| formula | symmetry | case | functional | remark | result |
|---|---|---|---|---|---|
| In7Te10 | R32 | -2.4% biaxial strain in the (11-20) plane | DFT-PBEsol | - | energy relative to the unstrained cell 5.280 meV/atom; mean in-plane stress, positive in tension -1.036 GPa |
| vacancy-ordered double perovskite SnCs2Cl6 | - | +2.4% biaxial strain in (001), no Poisson relaxation | vdW-DF-cx | - | energy relative to the unstrained cell 2.985 meV/atom; mean in-plane stress, positive in tension 0.564 GPa |
| tetragonal BeLiAs | P4/nmm | under uniaxial strain of +2% in the [100] direction | PET-OMat-S (machine-learned potential) | - | energy relative to the unstrained cell 2.546 meV/atom; uniaxial stress, positive in tension 2.701 GPa |
| rhombohedral CdAu4La2Ge | R-3m | (10-10) biaxial strain, ε = +2.4% | PET-OMat-S (machine-learned potential) | - | energy relative to the unstrained cell 5.308 meV/atom; mean in-plane stress, positive in tension 1.515 GPa |
| monoclinic GaB5P6 | Cm | (001) biaxial strain, ε = +0.75% | DFT-PBE | - | energy relative to the unstrained cell 1.631 meV/atom; mean in-plane stress, positive in tension 2.741 GPa |
| Sc3InAlN5 | R3m | -1% uniaxial strain along [1-100] | PET-OMat-S (machine-learned potential) | - | energy relative to the unstrained cell 1.106 meV/atom; uniaxial stress, positive in tension -3.182 GPa |
| orthorhombic TiWO4 | Cmmm | (010) biaxial strain, ε = +1% | CHGNet 0.3.0 (machine-learned potential) | doubtful: it relaxed to a cell whose proportions differ from the given one's by over 8% | energy relative to the unstrained cell 2.033 meV/atom; mean in-plane stress, positive in tension 2.861 GPa |
| β-Ga2O3 | - | +2.4% biaxial strain in (001), no Poisson relaxation | MACE-MPA-0+D3(BJ) (machine-learned potential) | - | energy relative to the unstrained cell 13.77 meV/atom; mean in-plane stress, positive in tension 8.159 GPa |